- F-doped Σ13 (510)[001] symmetric tilt grain boundary in bcc W, solute on the W site 1.4 Å away from the interface plane, boundary area of 0.77 nm² per solute atom: r²SCAN (remark: this method missed its lab check) segregation energy from a substitutional site in bulk W (negative if bound) -2.15 eV
- Mg at the W(001)/TiN(001) coincidence interface, 1 solute per 0.80 nm², 8:9 surface unit cell match, twist angle 45°, TiN strain -0.2% and -0.2%: PBEsol (remark: not checked against measurements; an idealized interface, with no sites tried inside the TiN) segregation energy from a substitutional site in bulk W (negative if bound) (most stable site) -1.27 eV